Calculated properties

- GaAsO₃ [R3̄]: DD-r²SCANH with spin-orbit coupling excess of the least direct gap over the band gap by DD-r2SCANH 0.22 eV
- intermetallic ZrRhGa [P6̄2m]: PBE bulk modulus 147 GPa
- thallium vanadium fluoride (TlVF₃) [P6₃/mmc]: r²SCAN+rVV10 volume 15.6 Å³ per atom
- RuSiS [P2₁/c]: r2SCAN volume 15.1 Å³ per atom
- intermetallic Ti₄FeCd [P4/mmm]: r2SCAN formation energy -0.09 eV per atom
- lithium scandium telluride (LiScTe₂) [P3̄m1]: HSE06 calculated least direct gap 1.30 eV
- CsGaO2 [Cmce]: r2SCAN volume 19.3 Å³ per atom
- rubidium lithium manganese oxide (Rb₂Li₃Mn₃O₈) [C222]: r²SCAN+U density 2.77 g/cm³
- BeB2 [Cmcm]: r²SCAN+rVV10 volume 7.7 Å³ per atom
- intermetallic ZrFe₃Co₂ [Imm2]: r2SCAN net magnetic moment 1.76 μB per atom
- manganese iron phosphide (Mn₃Fe₄P) [Im3̄m]: r2SCAN largest atomic moment 2.56 μB, magnetisation 1.99 T, size of the spin polarisation at Fermi level 13 %, lead of parallel spins over the best other order 12 meV per magnetic atom
- Li₃Sb₅O₁₃ [R3]: PBEsol density 5.08 g/cm³